{"formula": "CGe7Si8", "sg": "Amm2", "xc": "r²SCAN", "formation energy [eV/atom]": 0.1}
{"formula": "ordered Mg0.75Zn0.25S", "sg": "P-6m2", "xc": "MACE-MPA-0 (machine-learned potential)", "formation energy [eV/atom]": -1.2}
{"formula": "Au2Bi2InSn", "sg": "R3m", "xc": "r²SCAN", "remark": "doubtful: it includes the strain energy of another functional's geometry", "formation energy [eV/atom]": 0.0}
{"formula": "AgCu2Al3", "sg": "C2", "xc": "PET-OMat-S (machine-learned potential)", "formation energy [eV/atom]": -0.1}
{"formula": "orthorhombic NiSiTi", "sg": "Pnma", "xc": "SevenNet-l3i5 (machine-learned potential)", "formation energy [eV/atom]": -0.9}
{"formula": "Zr3Cu3PdSi2", "sg": "P-62m", "xc": "GGA-PBE", "remark": "doubtful: it includes the strain energy of another functional's geometry", "formation energy [eV/atom]": -0.6}
{"formula": "SSeTi", "sg": "P63mc", "xc": "LDA", "remark": "doubtful: it includes the strain energy of another functional's geometry", "formation energy [eV/atom]": -1.3}
{"formula": "ordered Sn0.375Ge0.625", "sg": "P-43m", "xc": "GGA-PBEsol", "formation energy [eV/atom]": 0.0}
{"formula": "tantalum digermanide", "sg": "Fddd", "xc": "GGA-PBEsol", "formation energy [eV/atom]": -0.3}
{"formula": "SnSiGe2O8", "sg": "C2", "xc": "GGA-PBEsol", "formation energy [eV/atom]": -1.9}
{"formula": "AlGa4N8ScY2", "sg": "P3m1", "xc": "GGA-PBE", "remark": "doubtful: it includes the strain energy of another functional's geometry", "formation energy [eV/atom]": -1.0}
{"formula": "ordered SnS1.75Se0.25", "sg": "Cm", "xc": "PBE+D3(BJ)", "formation energy [eV/atom]": -0.5}